Simulation summary

monoclinic AuAl (space group P2_1/m, No. 11) (stoichiometric composition, β = 92°) was studied in PBEsol + transition-state theory with r2SCAN vibrations (remark: the same calculation in r2SCAN missed its lab check on diffusion in compounds; a lower path may exist), where its diffusion activation energy Q of Au along [010] for net transport, not tracer diffusion, at 300 °C equals 1.76 eV, its log10 of the mass-transport (non-tracer) diffusion coefficient of Au along the b axis in cm²/s at 100 °C equals -25.6, its log10 of the mass-transport (non-tracer) diffusion coefficient of Au along the b axis in cm²/s at 300 °C equals -17.4 and its log10 of the mass-transport (non-tracer) diffusion coefficient of Au along the b axis in cm²/s at 400 °C equals -15.1.